BaTaNbO₆ (P312, #149) | GGA-PBE | theoretical electronic band gap: 3.77 eV
RbInSe₂ (rubidium indium selenide) (I4̄2d, #122) | r²SCANh | formation enthalpy: -1.11 eV per atom